Simulation summary

Crystal  Method  Remark  0 K thermochemical limit for the reaction [eV]
the gas-phase dissociative ionization e⁻ + PH(NH2) → PH + NH2⁺ + 2 e⁻  PBE0-D3(BJ)//ωB97X-D3(BJ)  not checked against measurements; a structure keeps a stray imaginary mode  14.38
polar dissociation of an isolated NbBr2 molecule to NbBr⁺ and Br⁻ by electron impact  PBE0-D3(BJ)//ωB97X-D3(BJ)  not checked against measurements  8.21